First-principles data

| formula | symmetry | system | functional | remark | result |
|---|---|---|---|---|---|
| monoclinic ordered AlP0.2As0.6Sb0.2 | Cm | neutral arsenic vacancy (site 3 of 3), simulation box of 30 atoms | PBE | doubtful | total magnetic moment per cell 0.090 μ_B; largest local spin magnetic moment μ_spin 0.013 μ_B |
| orthorhombic ordered Ga0.5Al0.5P0.5As0.5 | Pmm2 | neutral gallium antisite on the arsenic site, simulation box of 32 atoms | rSCAN | doubtful | total magnetic moment per cell 0.222 μ_B; largest local spin magnetic moment μ_spin 0.048 μ_B |
| cubic Rb2MoAgCl6 (rubidium molybdenum silver chloride) | Fm-3m | neutral rubidium vacancy, simulation box of 30 atoms | vdW-DF-C09 | doubtful | total magnetic moment per cell 8 μ_B |
| orthorhombic ordered Sc0.75In0.25N | Pmmm | neutral scandium vacancy (site 2 of 2), simulation box of 32 atoms | r2SCAN | doubtful: the moment doesn't fit the electron count, so bands are partly filled on this k-mesh | total magnetic moment per cell 2.184 μ_B; largest local spin magnetic moment μ_spin 0.228 μ_B |